- aqueous speciation reaction [WO2Cl(OH)(H2O)2] + Cl⁻ + H⁺ = [WO2Cl2(H2O)2] + H2O: DLPNO-CCSD(T)/CBS//B3LYP-D4 plus ωB97M-V/SMD solvation with no outer waters and a literature proton hydration energy (remark: not checked against measurements, and ωB97M-V/SMD's mean absolute error on binding constants is 8.1 log units) log10 of the equilibrium constant at 25 °C 4.9